Within transition-state theory with Eckart tunneling on PW6B95-D3(BJ)//ωB97X-D3(BJ), the formation of Al(CH3CH)(C2H5)2 and H2 from Al(C2H5)3 and a free H atom via gas-phase abstraction is found to have a log₁₀[k∞(100 °C)/(cm³ molec⁻¹ s⁻¹)] of -11.4, a log₁₀[k∞(200 °C)/(cm³ molec⁻¹ s⁻¹)] of -11.2, a log₁₀[k∞(300 °C)/(cm³ molec⁻¹ s⁻¹)] of -11.0 and a log₁₀[k∞(400 °C)/(cm³ molec⁻¹ s⁻¹)] of -10.8.